DFT results

Holes in MoAl3 [C2/m] was studied in r²SCAN+SOC (remark: The undoped crystal's own electrons and holes change the coefficient by 10 μV/K or more up to 10²⁰ per cm³ at 300 K, up to 10²¹ at 600 K and up to 10²¹ at 900 K, and the second set's often at heavier doping and lower temperature too. Those values, of which some even have their sign reversed, hang on the overlap, and on giving electrons and holes the same relaxation time. HSE06 gives these bands a gap of 0.09 eV), where its Seebeck coefficient at 300 K (doping 1e+18 per cm³) equals -16 μV/K, its Seebeck coefficient at 300 K (doping 1e+19 per cm³) equals -2 μV/K, its Seebeck coefficient at 300 K (doping 1e+20 per cm³) equals 80 μV/K and its Seebeck coefficient at 300 K (doping 1e+21 per cm³) equals 42 μV/K.